With r2SCAN, we obtain for CuPt-ordered Ga2AsSb (R3m) (remark: doubtful) a density of states within about 0.2 eV of the Fermi level of 0.010 states/eV per atom.
With revPBE, we obtain for cubic cuprous oxide (Cu2O) (No. 224) (+6.75% shear strain between [001] and [110]) a lowest optical phonon at the zone centre (negative if imaginary) of 68.81 cm⁻¹.